DFT results

Within DFT (r2SCAN), Ho3CoO6 [Cmc2_1, no. 36] (remark: 4f moments left out; the magnetic order is undecided) is found to have a maximum local magnetic moment of 2.72 μB, a magnetization of 0.36 T and a FM stabilisation energy against the most favourable competing order of 2 meV per magnetic atom. CrGeS3 [R-3, no. 148] was studied in r2SCAN+rVV10, where its maximum local magnetic moment equals 2.74 μB, its magnetization equals 0.00 T and its FM stabilisation energy against the most favourable competing order equals -4 meV per magnetic atom. NbFe3Ni12 [P4/mmm, no. 123] was studied in DFT (r2SCAN) (remark: the magnetic order is undecided), where its maximum local magnetic moment equals 3.26 μB, its magnetization equals 0.00 T, its unsigned degree of spin polarisation at EF equals 0.00 % and its FM stabilisation energy against the most favourable competing order equals -1 meV per magnetic atom. Within r2SCAN+U, Cs3Mn3V4O16 [P-1, no. 2] (remark: the magnetic order is undecided) is found to have a maximum local magnetic moment of 3.36 μB, a magnetization of 0.32 T and a FM stabilisation energy against the most favourable competing order of 0.0 meV per magnetic atom. Within DFT (r2SCAN), Y4CoGe8 [Cm, no. 8] is found to have a maximum local magnetic moment of 0.71 μB, a magnetization of 0.00 T, an unsigned degree of spin polarisation at EF of 0.00 % and a FM stabilisation energy against the most favourable competing order of -7 meV per magnetic atom. Sc3Ti2Si3 [P6_3/mcm, no. 193] was studied in DFT (r2SCAN) (remark: the magnetic order is undecided), where its maximum local magnetic moment equals 0.68 μB, its magnetization equals 0.17 T, its unsigned degree of spin polarisation at EF equals 13 % and its FM stabilisation energy against the most favourable competing order equals 0.0 meV per magnetic atom. Within DFT (r2SCAN), Fe3Ni12Rh [P4/mmm, no. 123] is found to have a maximum local magnetic moment of 3.19 μB, a magnetization of 1.28 T, an unsigned degree of spin polarisation at EF of 63 % and a FM stabilisation energy against the most favourable competing order of 19 meV per magnetic atom. Within DFT (r2SCAN), Sm2MnRhO6 [P-1, no. 2] (remark: 4f moments left out) is found to have a maximum local magnetic moment of 3.18 μB, a magnetization of 0.00 T and a FM stabilisation energy against the most favourable competing order of -11 meV per magnetic atom.